First-principles data

Calculations on Sc$_7$Pt$_2$Te$_2$ (Imm2) with r2SCAN yield a formation energy of -1.07 eV/atom.
With PBE, we obtain for TbMgCd$_4$ (F$\bar{4}$3m) a formation energy of -0.14 eV/atom.
Calculations on Li$_7$NiN$_2$ (R$\bar{3}$m) with r2SCAN yield a formation energy of -0.32 eV/atom.
Calculations on HoPt (Pm$\bar{3}$m) with PBE yield a formation energy of -1.22 eV/atom. As measured, HoPt (Pnma) has a formation enthalpy of -243.5 kJ/mol (298 K, high temperature calorimetry).
With r2SCAN, we obtain for GdAuGe (P$\bar{6}$m2) a formation energy of -0.85 eV/atom.
Calculations on LiSc2Be3Si3 (P63/mcm) with r2SCAN yield a formation energy of -0.38 eV/atom.
With r2SCAN, we obtain for Na$_7$Li$_5$O$_6$ (C2) a formation energy of -1.53 eV/atom.
With r2SCAN, we obtain for Fe$_2$Co (I4/mmm) a formation energy of -0.17 eV/atom.